DFT results

Ba2SrYSe4 (P2/m)
functional: r2SCAN+rVV10
bulk elastic modulus: 52 GPa

Mn5TiV4 (P4/mmm, no. 123)
functional: r2SCAN
enthalpy of formation: -0.2 eV per atom